PtHg (P6/mmm, #191), (0001) surface plane by RPBE (remark: on the Pt3Hg side of (0001), next to Pt) => barrier to splitting gaseous O2 in RPBE 1.03 eV, transition-state energy for splitting O2 in RPBE 1.03 eV